DFT results

Formula; System; Theory; Remark; Result
gaseous CClBr2I; name: dibromochloroiodomethane; CCSD(T)//ωB97X-D3(BJ); not checked against measurements; "vertical electron affinity 0.86 eV; adiabatic electron affinity 1.78 eV; anion vertical detachment energy 2.59 eV"
gaseous ReI3; name: rhenium triiodide; CCSD(T)//ωB97X-D3(BJ); "not checked against measurements; probably a little low, as the bonds to iodine come out too short"; "vertical electron affinity 2.41 eV; anion vertical detachment energy 3.14 eV"
gaseous CFCl2I; name: dichlorofluoroiodomethane; CCSD(T)//ωB97X-D3(BJ); not checked against measurements; "vertical electron affinity 0.42 eV; adiabatic electron affinity 1.53 eV"
gaseous ReO3(NH2); name: amidotrioxorhenium; ωB97M-V//ωB97X-D3(BJ); "not checked against measurements; unsure, as CCSD(T) disagrees"; "vertical electron affinity 1.00 eV; anion vertical detachment energy 2.26 eV"
gaseous W(CO)4(PF3); name: tetracarbonyl(trifluorophosphine)tungsten; ωB97M-V//ωB97X-D3(BJ); not checked against measurements; "vertical electron affinity 1.98 eV; adiabatic electron affinity 2.24 eV; anion vertical detachment energy 2.54 eV"
gaseous AlI3; name: aluminium triiodide; ωB97M-V//ωB97X-D3(BJ); not checked against measurements; "vertical electron affinity 0.28 eV; adiabatic electron affinity 1.70 eV; anion vertical detachment energy 2.62 eV"
gaseous FeI2(CO)3; name: tricarbonyldiiodoiron; ωB97M-V//ωB97X-D3(BJ); "not checked against measurements; a ground state's spin is unsure; probably a little low, as the bonds to iodine come out too short"; vertical electron affinity 2.63 eV
gaseous NbCl; name: niobium monochloride; B2GP-PLYP-D3(BJ)//ωB97X-D3(BJ); "not checked against measurements; spin-contaminated"; vertical electron affinity 0.93 eV
gaseous RuO2I; name: iododioxoruthenium; ωB97M-V//ωB97X-D3(BJ); "not checked against measurements; probably a little low, as the bonds to iodine come out too short"; "vertical electron affinity 3.36 eV; anion vertical detachment energy 3.71 eV"
gaseous CHBr; name: bromomethylene; CCSD(T)//ωB97X-D3(BJ); "not checked against measurements; a ground state's spin is unsure; spin-contaminated"; "vertical electron affinity 1.17 eV; adiabatic electron affinity 1.48 eV"
gaseous RuH; name: ruthenium monohydride; B2GP-PLYP-D3(BJ)//ωB97X-D3(BJ); not checked against measurements; "vertical electron affinity 0.50 eV; adiabatic electron affinity 0.51 eV; anion vertical detachment energy 0.50 eV"
gaseous CrO2(OH)2; name: dihydroxodioxochromium; ωB97M-V//ωB97X-D3(BJ); "not checked against measurements; unsure, as CCSD(T) disagrees; the double hybrid and the other functionals disagree"; "vertical electron affinity 2.20 eV; adiabatic electron affinity 2.99 eV; anion vertical detachment energy 3.94 eV"
gaseous [AlF3]2; name: aluminium trifluoride dimer; CCSD(T)//ωB97X-D3(BJ); not checked against measurements; "vertical electron affinity 0.03 eV; adiabatic electron affinity (the anion is rearranged) 1.18 eV; anion vertical detachment energy (the anion is rearranged) 4.03 eV"
gaseous IrHCl; name: chlorohydridoiridium; r2SCAN-D4//ωB97X-D3(BJ); "not checked against measurements; not a one-electron transition, so may not be a spectrum's first strong band"; vertical electron affinity 1.79 eV
gaseous CoOF; name: fluorooxocobalt; r2SCAN-D4//ωB97X-D3(BJ); not checked against measurements; "vertical electron affinity 2.45 eV; adiabatic electron affinity 2.47 eV; anion vertical detachment energy 2.56 eV"
gaseous Cr(CO)5; name: pentacarbonylchromium; r2SCAN-D4//ωB97X-D3(BJ); "not checked against measurements; the double hybrid and the other functionals disagree"; vertical electron affinity 2.05 eV